DFT results

When MnAl2Cl8 [C2/c] is calculated with r2SCAN+U+rVV10, the minimum aluminum–chlorine bond distance d_min is 2.09 Å and the minimum manganese–chlorine bond distance d_min is 2.54 Å.

We ran r²SCAN on SrZnPdF6 [P312] and found that its minimum zinc–fluorine bond distance d_min is 2.04 Å, its minimum palladium–fluorine bond distance d_min is 2.18 Å and its minimum strontium–fluorine bond distance d_min is 2.44 Å.

When Na3Pa2ZrTe6 [C2/m] is calculated with r2SCAN+rVV10, the minimum zirconium–tellurium bond distance d_min is 3.00 Å, the minimum protactinium–tellurium bond distance d_min is 3.10 Å and the minimum sodium–tellurium bond distance d_min is 3.15 Å.

We ran r2SCAN+U on Na2Li2NpO4 [C2/m] and found that its minimum lithium–oxygen bond distance d_min is 1.89 Å, its minimum neptunium–oxygen bond distance d_min is 2.19 Å and its minimum sodium–oxygen bond distance d_min is 2.43 Å.

We ran r²SCAN on RaZn2As2 [I4/mmm] and found that its minimum zinc–arsenic bond distance d_min is 2.56 Å and its minimum radium–arsenic bond distance d_min is 3.54 Å.

When RhGeSe [P2_1] is calculated with r²SCAN, the minimum rhodium–germanium bond distance d_min is 2.40 Å and the minimum rhodium–selenium bond distance d_min is 2.44 Å.

When TlPF6 [R-3] is calculated with r²SCAN, the minimum phosphorus–fluorine bond distance d_min is 1.62 Å and the minimum thallium–fluorine bond distance d_min is 2.99 Å.

We ran r²SCAN on Co3Ni4 [I4/mmm] and found that its nearest-neighbour spacing d(Co–Co) is 2.46 Å and its nearest-neighbour spacing d(Ni–Ni) is 2.46 Å.